First-principles data

Q: What does r2SCAN give for MnCo5Ga2 [P4/mmm]?
A: The bulk modulus is 183 GPa.

Task: estimate the r2SCAN result for ZrTi2O6 [P1].
Answer: bulk modulus 176 GPa